A (100) film of SnGeO4 (about 10 Å thick ({110} on the underlying tetragonal axes), with Te for the outermost O) was studied in LDA (remark: doubtful), where its density of states within about 0.2 eV of the Fermi level equals 0.161 states/eV per atom.
ordered Zr<sub>0.5</sub>Ti<sub>0.5</sub>Li (Imma) was studied in PET-OMat-S (machine-learned potential), where its volume equals 20.3 Å³/atom.
A Te atom occupying a Br lattice site in LiCrPBr (P3m1) (1 in 9) was studied in PBE (remark: doubtful: it includes the strain energy of another functional's geometry), where its substitution energy equals 1.42 eV.
The (11-20) surface of TiTaCN (R3m) (4.6 Å film) was studied in PBEsol, where its mean distance to the nearest neighbour equals 2.087 Å, its distance between the film's outermost nuclei equals 3.186 Å and its shortest distance between two atoms equals 2.023 Å.
Within PET-OMat-S (machine-learned potential), a (001) slab of NbWMo (Cmcm) (11.4 Å film) is found to have a surface energy of 2.76 J/m2.
A neutral Si vacancy in Mg2SnSiN4 (I-4) (40-atom cell) was studied in PBEsol, where its net spin moment of the cell equals 4.001 μB.
The (11-20) surface of GeSi2C2Sn (P3m1) (5.2 Å film) was studied in PBEsol, where its mean distance to the nearest neighbour equals 1.969 Å, its distance between the film's outermost nuclei equals 4.840 Å and its shortest distance between two atoms equals 1.652 Å.
A sheet of In3GaSe3S was studied in HSE06, where its computed band gap equals 2.29 eV.